Simulation summary

Crystal & Symmetry & System & Theory & Remark & Formation energy [eV per atom] \\
\hline
Hf2NbMoC4 & R3m & - & hybrid DFT (HSE06) & doubtful: it includes the strain energy of another functional's geometry & -0.67 \\
HfCu2Si2 & I4/mmm & - & r2SCAN+SOC & - & -0.39 \\
Zr4IrPtNi2Ge8 & Cm & - & DFT-PBEsol & - & -0.52 \\
C2InZnZr4 & P-6m2 & - & PET-OMat-S (machine-learned potential) & - & -0.66 \\
Nb2VMo & Fm-3m & - & hybrid DFT (HSE06) & doubtful: it includes the strain energy of another functional's geometry & -0.02 \\
In2Ga3P4As & Imm2 & - & DFT (r2SCAN) & - & -0.43 \\
LaN2OTa & Pbcm & - & DFT (r2SCAN) & - & -2.25 \\
GaNi2Sc3 & P4/mmm & - & hybrid DFT (HSE06) & doubtful: it includes the strain energy of another functional's geometry & -0.57 \\
AgSe2Y & P2/m & - & DFT (LDA) & doubtful: it includes the strain energy of another functional's geometry & -1.17 \\
Cu2GaTi & Fm-3m & - & mBEEF & doubtful: it includes the strain energy of another functional's geometry & -0.32 \\
Pd2Te2SeS & P3m1 & sheet, 1 layer & PET-OMAD-S (machine-learned potential) & doubtful: it includes the strain energy of another functional's geometry & -0.21 \\
Cs2KRbAs6 & Fmm2 & - & PBEsol+D3(BJ) & doubtful: it includes the strain energy of another functional's geometry & -0.35 \\
TiNi2Si6 & P-3m1 & - & hybrid DFT (HSE06) & doubtful: it includes the strain energy of another functional's geometry & -0.34 \\
Ga4In2PSb5 & P3m1 & - & SG4 & - & -0.01 \\
MnTiV2 & Immm & - & BEEF-vdW & doubtful: it includes the strain energy of another functional's geometry & -0.15 \\
CdMgO3Zn & P2/m & - & hybrid DFT (HSE06) & doubtful: it includes the strain energy of another functional's geometry & -1.68 \\